According to r²SCAN, an O atom (bonded to 3 In and 1 Ga; 3.15 Å from the defect) at an O vacancy holding one H (charge +1; as H on metal; the missing O was bonded to 2 In and 1 Zn; nearest metals In at 2.1 Å, In at 2.1 Å, Zn at 2.7 Å, Zn at 3.6 Å and Zn at 3.6 Å) in underdense amorphous InGaZnO4 of density 5.53 g/cm³ (remark: such values missed their lab check; a learned potential made the glass) has an electric quadrupole coupling constant C_Q of the O-17 nucleus of -2.46 MHz and a quadrupolar asymmetry of 0.19.